Simulation summary

formula, symmetry, theory, volume [Å³ per atom]
Al3CuNi2Y3, "P-62m, #189", MACE-MPA-0 (machine-learned potential), 18.6